formula; space group; system; experiment; method; remark; result
Pd2Ni2AuIn5; Pm; +2% biaxial strain in the (001) plane, other dimensions held; -; DFT-PBEsol; doubtful; "density of states N(E) averaged over approximately E_F ± 0.2 eV 0.423 states/eV per atom; E_strain 10.90 meV atom⁻¹"
GaInS₃; C2/m; -; -; DFT-PBEsol; -; "G_Hill 20.04 GPa; VRH Young's modulus 54.38 GPa; polycrystalline Poisson's ratio ν (Hill average) 0.356; longitudinal wave velocity of the polycrystalline aggregate 4.500 km s⁻¹; aggregate shear-wave velocity V_S 2.125 km s⁻¹"
Mg₅S₂Se₂Te; I4̄m2; -; -; DFT-PBE; -; min. optical phonon freq. at Γ (imag. as negative) 46.94 cm^-1
ZnHgS₂; Cm; +1.5% axial strain in the [010] direction; -; DFT-PBEsol; -; electron band mass 0.07 m_e
AlInO₃; R3c; +1.5% biaxial strain parallel to (0001); -; DFT-r2SCAN; -; electron band mass 0.29 m_e
zinc sulfide; P6₃mc; -; ZnS (β (cubic)): band gap = 3.6 eV (direct); DFT-PBE; -; calculated E_g 2.21 eV
Cd₃V₄Nd₃; I4̄; -; -; DFT-PBE; -; atomic volume 23.2 A^3/atom
LaLuNi2O6; Imm2; no spin; -; DFT-PBEsol; -; atomic volume 10.6 A^3/atom
Ni₆Si₄P; P2₁/m; -; -; DFT-PBE; -; atomic volume 12.2 A^3/atom
Na₂H₂SbI; Pm; -; -; MACE-MPA-0 (machine-learned potential); doubtful: it relaxed to a cell whose proportions differ from the given one's by over 8%; formation enthalpy -0.44 eV atom⁻¹
CuAu-ordered InAlAs₂; -; -1.2% biaxial strain parallel to (001); -; DFT-PBE; -; calculated smallest valence-to-conduction band gap at the same k-point 0.743 eV
CdKI₃; Pm3̄m; P = 6 GPa; -; DFT-r2SCAN; without LO-TO splitting; highest Γ-point phonon frequency 189 cm^-1
half-Heusler TiPtSn; F-43m; -3% biaxial strain in the (001) plane; -; CHGNet 0.3.0 (machine-learned potential); -; "E_strain 5.202 meV atom⁻¹; half-trace of the in-plane stress tensor (compression negative) -1.492 GPa"
Ti₂BaSrO₆; P4/mmm; -; -; DFT-PBE; doubtful; hole conductivity effective mass (directional harmonic mean) 1.132 m_e
titanium orthosilicate; Pmma; +2.25% biaxial strain in (001), no Poisson relaxation; -; DFT-PBE; doubtful; electron band mass 1.42 m_e
GeSi2; P3m1; -2% uniaxial strain along [0001]; -; DFT-PBEsol; -; average transverse strain 0.370 %